Computed values

Formula  Space group  Functional  Heat of formation [eV/atom]
copper sulfide (Cu5S3)  P6_3/mmc  PBEsol  -0.13
scandium hafnium sulfide (ScHf2S6)  P-3m1  r2SCAN+rVV10  -1.69
Nb2ReRuAu2 intermetallic  P4mm  r²SCAN  -0.04
Cu15Sb4SiTe20  I-4  r²SCAN  -0.10